DFT results

BiBa$_2$Sb$_2$ (Immm); r²SCAN+rVV10; formation energy -1.02 eV per atom
C6H2ClLi2N9 (P1); r²SCAN+rVV10; formation energy -0.34 eV per atom
Hg$_2$RbF$_5$ (Cmcm); DFT-r2SCAN; formation energy -1.93 eV per atom
TiAsO$_4$F (C2/c); DFT-r2SCAN; formation energy -2.38 eV per atom
La$_4$SiSbSe$_2$ (P2/m); r²SCAN+rVV10; formation energy -1.73 eV per atom
Al$_2$Y$_6$CN (Fm$\bar{3}$m); DFT-r2SCAN; formation energy -0.81 eV per atom
Pd$_8$La$_2$As (Amm2); DFT-r2SCAN; formation energy -0.76 eV per atom
RhSc$_2$Ge$_2$ (C2/m); DFT-r2SCAN; formation energy -0.97 eV per atom
VEuBaO$_4$ (C2); r²SCAN+U; formation energy -2.99 eV per atom
Al$_3$GaIrCa (Pmma); DFT-r2SCAN; formation energy -0.65 eV per atom
Ni$_{12}$Y (I4/mmm); DFT-r2SCAN; formation energy -0.09 eV per atom
UBa$_2$Cs$_2$Se$_6$ (C2/m); r²SCAN+rVV10; formation energy -1.70 eV per atom
NbSnF$_6$ (C2/m); DFT-r2SCAN; formation energy -2.87 eV per atom
Bi2MgSnO6 (R3); DFT-r2SCAN; formation energy -1.78 eV per atom
Zr$_2$UNa$_2$Se$_6$ (C2/m); r²SCAN+rVV10; formation energy -1.55 eV per atom
CrAu4 (I4/m); DFT-r2SCAN; formation energy -0.08 eV per atom
ZnCo$_2$ (I4/mmm); DFT-r2SCAN; formation energy 0.01 eV per atom
Pt$_5$IrNi$_2$ (Pbam); DFT-r2SCAN; formation energy -0.05 eV per atom
ScInSnBr6 (P312); r²SCAN+rVV10; formation energy -1.27 eV per atom
alpha-KAlN$_4$H$_8$; DFT-r2SCAN; formation energy -0.57 eV per atom
Au8Ga2Si (C2/m); DFT-r2SCAN; formation energy -0.03 eV per atom
NiCeSb$_2$ (P2$_1$/m); DFT-r2SCAN; formation energy -0.81 eV per atom
CoBi$_2$O$_6$ (Pnnm); r²SCAN+U; formation energy -1.06 eV per atom
Ga$_3$Co$_4$Ti (I4/mmm); DFT-r2SCAN; formation energy -0.34 eV per atom